With PBEsol, we obtain for Mg2SnS2Te in P3m1, trigonal a formation enthalpy of -0.91 eV per atom. With HSE06, we obtain for Y3ZrAs4 in Cmmm, orthorhombic a formation enthalpy of -1.68 eV per atom. Calculations on Pd6In2SnSb in P-6m2, hexagonal with PET-OMat-S (machine-learned potential) yield a formation enthalpy of -0.42 eV per atom. With SCAN, we obtain for Pb2HgSnS4 in Pmm2, orthorhombic a formation enthalpy of -0.37 eV per atom. With PBEsol, we obtain for Ti2Co6B in Fm-3m, cubic a formation enthalpy of -0.43 eV per atom. Calculations on ordered Ga0.8Al0.2P in I-4m2, tetragonal with r²SCAN yield a formation enthalpy of -0.57 eV per atom. Calculations on ordered AlP0.5As0.5 in Pmn21, orthorhombic with vdW-DF-cx (remark: doubtful: it includes the strain energy of another functional's geometry) yield a formation enthalpy of -0.54 eV per atom. Calculations on Hg6S2Se3Te in Pm, monoclinic with r²SCAN (remark: doubtful) yield a formation enthalpy of -0.20 eV per atom. With BEEF-vdW, we obtain for Zr2SnSe6 in C2/m, monoclinic a formation enthalpy of -0.97 eV per atom. Calculations on MnCo2Pt5 in Cmmm, orthorhombic with LDA (remark: doubtful: it includes the strain energy of another functional's geometry) yield a formation enthalpy of -0.05 eV per atom. With PET-OMat-S (machine-learned potential), we obtain for SnCdS2 in P-3m1 a formation enthalpy of -0.41 eV per atom. With vdW-DF3-opt2, we obtain for Mg2Pd5P2 in P4/mmm (remark: doubtful: it includes the strain energy of another functional's geometry) a formation enthalpy of -0.64 eV per atom. With PBEsol, we obtain for SrPb2Te3 in Immm, orthorhombic a formation enthalpy of -0.81 eV per atom. With PET-MAD-S 1.6 (machine-learned potential), we obtain for Cu3AsS4 in P-43m, cubic a formation enthalpy of -0.05 eV per atom. When Cu3AsS4 (enargite, Pmn21) is measured, the formation enthalpy is -179 kJ/mol (298.15 K). With SOGGA, we obtain for PtPd2NiGe4 in Pm, monoclinic a formation enthalpy of -0.50 eV per atom. With PBEsol, we obtain for MgNi2B2 in I4/mmm a formation enthalpy of -0.28 eV per atom. With PBEsol, we obtain for CaLaIn4 in F-43m a formation enthalpy of -0.45 eV per atom. With r²SCAN, we obtain for Sc5Ni4Ga in P4/mmm, tetragonal a formation enthalpy of -0.53 eV per atom. Calculations on Li7Ga in P-1 with HSE06 yield a formation enthalpy of -0.11 eV per atom. With r2SCAN+rVV10, we obtain for LuZn4 in I4/mmm a formation enthalpy of -0.23 eV per atom. With r²SCAN, we obtain for ordered Sr2.5Ca0.5Cd2 in P4/mmm, tetragonal a formation enthalpy of -0.28 eV per atom. Calculations on CaCoF5 in Immm, orthorhombic with SCAN+rVV10 (remark: doubtful: it includes the strain energy of another functional's geometry) yield a formation enthalpy of -3.06 eV per atom. Calculations on NbZrW2C4 in P-1 with SCAN+rVV10 (remark: doubtful: it includes the strain energy of another functional's geometry) yield a formation enthalpy of -0.28 eV per atom. With PBEsol, we obtain for Ti6IrNi in Pm-3 a formation enthalpy of -0.39 eV per atom.